Simulation summary

| compound | method | remark | energy of the lowest plasmon for the best-conducting or the mean polarisation [eV] |
|---|---|---|---|
| Ta3AlC2 MAX phase | r2SCAN, for the best-conducting or the mean polarisation | above a zero of ε1 at 0.19 eV that is too damped to count | 22.43 |